Task: estimate the GFN1-xTB (tight binding) result for ordered Ge₀.₇₅Si₀.₂₅ in P3m1, trigonal (-1% uniaxial strain parallel to [0001]).
Answer: softest optical mode frequency at q = 0 (negative if unstable) 52.93 cm-1

Task: estimate the DFT (PBEsol) result for K2TaSbO6 in P4/mmm.
Answer: softest optical mode frequency at q = 0 (negative if unstable) 79.93 cm-1

Task: estimate the DFT (PBEsol) result for zinc-blende SiGe in F-43m (-0.8% biaxial strain in the (001) plane).
Answer: softest optical mode frequency at q = 0 (negative if unstable) 409.7 cm-1 and average high-frequency dielectric constant 14.89

Q: What does MACE-MPA-0 (machine-learned potential) give for a 2D sheet of hafnium(IV) sulfide (+1.5% in-plane uniaxial strain perpendicular to the shortest lattice vector)?
A: The softest optical mode frequency at q = 0 (negative if unstable) is 151.9 cm-1.

Q: What does PET-MAD-S 1.6 (machine-learned potential) give for ordered Ta₀.₅Nb₀.₅C in P6̄, hexagonal?
A: The softest optical mode frequency at q = 0 (negative if unstable) is 139.3 cm-1.

Task: estimate the DFT-LDA result for Sn2SSe in R-3m (-3% biaxial strain in the (10-10) plane).
Answer: softest optical mode frequency at q = 0 (negative if unstable) -39.04 cm-1

Q: What does PET-OMat-S (machine-learned potential) give for Nb₂NiSe₆ in P4₂/mnm, tetragonal?
A: The softest optical mode frequency at q = 0 (negative if unstable) is -30.68 cm-1.

Q: What does DFT (PBE) give for a 2D sheet of indium monoiodide (in-plane uniaxial ε = +1%, ⊥ shortest lattice translation, other dimensions kept constant)?
A: The softest optical mode frequency at q = 0 (negative if unstable) is 25.65 cm-1.